r²SCAN predicts that CrBe12 (I4/mmm) has an avg. Bader vol. (Cr) of 12.1 Å³ and an avg. Bader vol. (Be) of 3.9 Å³.
r²SCAN predicts that Ba₂CaCu₂ZnO₆ (P4/mmm) has an E_form of -1.99 eV atom⁻¹.
r²SCAN gives Pd₅Pt₂Cu (Immm) (remark: metallic, and in good metals electrons carry most of the heat) a B/G of 3.37, a longitudinal wave speed cL of 4.53 km/s, a transverse speed of sound of 2.09 km/s, a mean sound speed of 2.35 km/s, a TD of 287 K and a minimum lattice thermal conductivity κ_min of 0.81 W/(m K).
r²SCAN+rVV10 predicts that CsBiN (C2/m) has a calculated energy band gap of 0.00 eV.
r²SCAN gives CsHg₃F₉ (P6/mmm) an E_form of -1.62 eV atom⁻¹.
r²SCAN gives Ca2NiIr3 (R-3m) an E_form of -0.48 eV atom⁻¹.
r²SCAN+rVV10 predicts that Cs₃Ba₂US₆ (C2/m) has an effective mass mn* for electrons 7° away from [10−1] of 4.0 m₀, an effective mass mn* for electrons 2° away from [101] of 7.5 m₀ and an electron mass parallel to the b-axis of 7.5 m₀.
r²SCAN gives elemental ruthenium an unscreened free-carrier plasma energy ħω_p of 8.99 eV, an unscreened plasma energy (minimum over polarisation directions) of 8.63 eV, a position of the lowest plasmon resonance of 10.46 eV, a solar absorptance at zero transmittance of 28 %, a daylight transmittance of a 10 nm film of 5 % and a spectral extent of optical hyperbolicity of 0.00 eV.